DFT results

[r2SCAN+D3(BJ)-ATM] MgS (R3m): low-frequency dielectric constant = 6.2 [expt.: MgS (rock salt, Fm-3m): static permittivity = 11]